1. substrate-free HfO$_2$ film with a thickness of 6 cation layers, cut parallel to the (001) plane of the polar Pca21 crystal, polar axis c, with 2 × (O added as a peroxide) on each face per 26 Å² cell, faces named by its polarization as cut: r²SCAN+rVV10 (remark: not checked against measurements; the film left that phase as it relaxed, and what it became depends on the search) percent change in the distance between cation planes 3 and 4 with respect to the bulk (counting from the positively polarized surface) 4.4 %